Computed values

compound	case	method	remark	harmonic wavenumber [cm-1]	harmonic wavenumber with D in place of H [cm-1]
α-cristobalite SiO2(101) with 4.9 single silanols per nm²	band of the Hf-Cl stretch of Cl bonded to Hf (one mode per cell) at the reacting site after the step B-O-H* + HfCl4 → B-O-HfCl3* + HCl (earlier: BCl3 binds at O-H and loses Cl as HCl, then H2O replaces the grafted group's Cl with OH, releasing HCl (twice)), 1.6 nm² cell	r²SCAN+rVV10	such values missed their lab check in r2SCAN+rVV10; the product may have lower forms; less sure, as it couples to atoms that were held	325	324